Calculations on the etch step *PH + HBr(g) → Br (on 1 Ga) + *PH-H (HBr splitting its H-Br bond; once the site has reacted with 1 HBr) on clean GaP(110) (1.25 nm² surface cell) with HSE06-D3(BJ)//r2SCAN+rVV10 (remark: not checked against measurements) yield an energy of reaction, separated reactants to product of -0.75 eV.
Calculations on Si on Al's site near the interface of amorphous Al2O3 on amorphous SiO2 (0.1 Å into the amorphous Al2O3 from interface 2, at a site bonded to 4 O) with HISS (remark: one site in one model; includes a wider rearrangement of the stack; not converged with the cell's size; the same calculation in HSE06 missed its lab check) yield an effective correlation energy U for defect charge q = 0 of -2.29 eV.
With r2SCAN with HSE06 band edges, we obtain for tellurium-site calcium in paratellurite (TeO2) (optimal growth conditions for doping, Ca at -6.73 eV and Te at -0.97 eV on a chemical-potential scale where the pure elements are 0) (remark: not converged with the cell's size; not checked against measurements) a defect formation energy of the 0 charge state for E_F at the valence band edge of 2.79 eV, a defect formation energy of the -1 charge state for E_F at the valence band edge of 4.27 eV, a defect formation energy of the -2 charge state for E_F at the valence band edge of 5.31 eV and a formation energy ΔE_f with the Fermi level at the center of the bandgap of 1.14 eV.
With r²SCAN, we obtain for a Ga atom (bonded to 5 O; to 4 O without the defect; 3.15 Å from the defect) at an O vacancy (charge 0; the missing O was bonded to 3 Ga; nearest metals Ga at 2.1 Å, Ga at 2.1 Å, Ga at 2.3 Å, Ga at 3.0 Å and Ga at 3.2 Å) in Ga2O3 (amorphous) (remark: not checked against measurements; a learned potential made the glass; with the core hole its sign may differ) an initial-state Ga 1s binding energy relative to the average for gallium in the defect-free film of -0.29 eV and an initial-state Ga 1s core-level shift (CLS) from the same atom's binding energy in the pristine structure of -0.22 eV.
With r2SCAN+rVV10 on r2SCAN geometries, we obtain for an extra Ca atom in amorphous SiOCN with 11% H (charge 0, mean over cells) (remark: not checked against measurements; the glass is a bond-switching model) an E_m for migration 10 Å away from the lowest-energy site of 2.25 eV.
Calculations on an O atom (neighbours Ga at 1.98 Å (which has 5 O), In at 2.03 Å (4 O), In at 2.16 Å (5 O); 2.78 Å from the defect) at an O vacancy (charge +2; the missing O was bonded to 1 In and 2 Ga; nearest metals In at 2.4 Å, Ga at 2.9 Å, In at 3.3 Å, Ga at 3.4 Å and Ga at 3.5 Å) in non-crystalline In-Ga oxide of metal composition In:Ga = 1:1 with r2SCAN with half a core hole (remark: such values missed their lab check; a learned potential made the glass; includes a lasting rearrangement of the glass) yield an O K-edge NEXAFS onset shift referenced to the same atom without the defect of -0.80 eV and an O K-edge NEXAFS centroid shift referenced to the same atom without the defect of -0.29 eV.
With HISS, we obtain for O_i near the Al2SiO5/GaN(0001) interface (3.1 Å into the amorphous Al2SiO5 from interface 2, the N face, (000-1), of GaN against Al2SiO5, bonded to 1 Al + 1 O at charge +1, bonded to 1 Al + 1 Si at charge -2) (remark: one site in one model; a metastable level in HSE06; includes a wider rearrangement of the stack; the defect moves or rebonds away from this site; the same calculation in HSE06 missed its lab check) a trap energy E_T − E_V for the -1/-2 transition, with respect to the GaN valence band of 2.16 eV.
Calculations on the band of the bend of OH bonded to Ga and In (the lower in wavenumber of 2 such; one mode per cell) at the reacting site after the step O-Si(SiCl3)Cl2* + H2O → O-Si(SiCl3)Cl(OH)* + HCl (earlier: Si2Cl6 binds at O-H and loses Cl as HCl; SiCl3 = trichlorosilyl) on a-InGaZnO4 terminated by OH at an areal density of 6.9 nm⁻² (cell area 1.2 nm²) with r2SCAN+rVV10 (remark: not checked against measurements; one small patch, and a learned potential made the glass; the product may have lower forms) yield an integrated IR absorption intensity per cell, polarised along the surface normal of 43 km/mol.